DyNi2P2 [I4/mmm], (101) surface, ending in P over Ni by r²SCAN → outer atoms move out from slab middle (P) -0.04 Å
MoBe12 [I4/mmm], (110) surface, ending in half a plane of Be over 2 Be and 2 Be by r²SCAN → outer atoms move out from slab middle (Be) -0.08 Å
In2PtSr [Cmcm, orthorhombic], (010)-oriented surface, Sr-terminated, with 2 In beneath by r²SCAN → outer atoms move out from slab middle (Sr) -0.15 Å
Ba2Rh2In3 [C2/m], (001) surface, ending in half a plane of In over Rh by r²SCAN → outer atoms move out from slab middle (In) -0.23 Å
LaLuO3 [Pnma], (100) surface, ending in 2 O over LaO by r²SCAN → outer atoms move out from slab middle (O) -0.36 Å
C10H4O4Pb [P-1, triclinic], (101)-oriented surface, O-terminated, with O and C beneath by r2SCAN+rVV10 → outer atoms move out from slab middle (O) -0.96 Å
SnAu4Sb3 [Pm-3m, cubic], (110)-oriented surface, terminated by a half layer of Au2Sb2, with Au2SnSb beneath by r²SCAN → outer atoms move out from slab middle (Au) -0.01 Å, outer atoms move out from slab middle (Sb) -0.13 Å
SrSb2 [P21/m, monoclinic], (10-2)-oriented surface, Sb-terminated, with SrSb beneath by r2SCAN+rVV10 → outer atoms move out from slab middle (Sb) 0.20 Å
Ag3O [P-31m, trigonal], (10-10)-oriented surface, O-terminated, with 2 Ag beneath by r²SCAN → outer atoms move out from slab middle (O) -0.01 Å
SnCu4P10 [R3m, rhombohedral], (11-20)-oriented surface, terminated by a half layer of Cu2P6, with Cu2SnP4 beneath by r²SCAN → outer atoms move out from slab middle (P) 0.05 Å, outer atoms move out from slab middle (Cu) -0.82 Å
FeB-type CuYb, (210)-oriented surface, Cu-terminated, with Yb beneath by r²SCAN → outer atoms move out from slab middle (Cu) -0.20 Å
MnSrBaSe3 [Pnma, orthorhombic], (100)-oriented surface, Sr-terminated, with Se, Ba, Se, Mn and Se beneath by r2SCAN+rVV10 → outer atoms move out from slab middle (Sr) -0.49 Å
anti-CdI2-type dititanium monoxide, (0001)-oriented surface, terminated by a half layer of O, with Ti beneath by r²SCAN → outer atoms move out from slab middle (O) -0.29 Å
Ba6PdCu [P-31c], (0001) surface, ending in half a plane of Cu over 3 Ba by r²SCAN → outer atoms move out from slab middle (Cu) -0.12 Å
Cu2ZnSiSe2S2 [C2], (001) surface, ending in half a plane of Zn over Se by r²SCAN → outer atoms move out from slab middle (Zn) -1.39 Å
CsSeCN (caesium selenocyanate) [Pnma, orthorhombic], (100)-oriented surface, Se-terminated, with CsC beneath by r2SCAN+rVV10 → outer atoms move out from slab middle (Se) 0.00 Å
BaAg2Te2 [Pnma], (210) surface, ending in Te over Te and Ba by r2SCAN+rVV10 → outer atoms move out from slab middle (Te) 0.29 Å
GaZn2CoSr [P4/mmm, tetragonal], (001)-oriented surface, terminated by a half layer of SrGa, with CoZn2 beneath by r²SCAN → outer atoms move out from slab middle (Sr) -0.24 Å, outer atoms move out from slab middle (Ga) -0.02 Å
YGe [Pnma, orthorhombic], (001)-oriented surface, Y-terminated, with Ge beneath by r²SCAN → outer atoms move out from slab middle (Y) -0.11 Å
SnSc3B [Pm-3m, cubic], (110)-oriented surface, terminated by a half layer of Sc, with ScSnB beneath by r²SCAN → outer atoms move out from slab middle (Sc) -0.43 Å
parawollastonite (CaSiO3) [P21/c], (001) surface, ending in O over Ca and SiO by r²SCAN → outer atoms move out from slab middle (O) -0.15 Å
La5Si3N9 [Cmce, orthorhombic], (001)-oriented surface, terminated by a half layer of La2N4, with Si beneath by r²SCAN → outer atoms move out from slab middle (La) 0.30 Å
O1-lithium titanium disulfide, (10-12)-oriented surface, S-terminated, with LiTi beneath by r²SCAN → outer atoms move out from slab middle (S) 0.04 Å
Zn4B6O12Se [I-43m, cubic], (110)-oriented surface, terminated by a half layer of B, with 2 O beneath by r²SCAN → outer atoms move out from slab middle (B) -0.09 Å